Task: estimate the r2SCAN + Boltzmann transport with a constant mean free path result for hexagonal barium titanium selenide (P6₃/mmc, hexagonal) (crystal structure from r2SCAN) (remark: this method missed its lab check; without dispersion, so weakly bound layers or chains may lie too far apart; the bands' parts of the mean Hall coefficient nearly cancel, so unequal scattering could change even its sign; so anisotropic that a polycrystal's value can lie far from the mean).
Answer: weak-field ordinary Hall coefficient at 295 K with the magnetic field along the a axis -45.1 ×10⁻¹⁰ m³/C, ordinary Hall resistivity per unit field ρH/B at 295 K for weak B along c (negative for electron-like conduction) 118 ×10⁻¹⁰ m³/C and ordinary ⟨RH⟩ (295 K, B → 0, orientation average) 9.29 ×10⁻¹⁰ m³/C